First-principles data

Q: What does DFT (r2SCAN) give for an O atom (neighbours Ga at 1.81 Å (which has 5 O), Zn at 2.00 Å (5 O), In at 2.06 Å (6 O), Zn at 2.45 Å (5 O); 2.5 Å from the defect) at interstitial H (charge -1; as H on metal; nearest metals Zn at 1.7 Å, Ga at 1.8 Å, Zn at 2.2 Å, Ga at 2.9 Å and Ga at 3.1 Å) in underdense amorphous InGaZnO4 of density 5.53 g/cm³ (remark: not checked against measurements; a learned potential made the glass; usually not the lowest form at this charge; without the cell's charged background, about 0.2 eV higher per unit of positive charge; with the core hole its sign may differ)?
A: The O 1s XPS binding energy shift (initial-state approximation) referenced to the mean of all O sites in the defect-free film is -0.52 eV and the initial-state O 1s core-level binding energy shift relative to the same atom in the defect-free structure is -0.40 eV.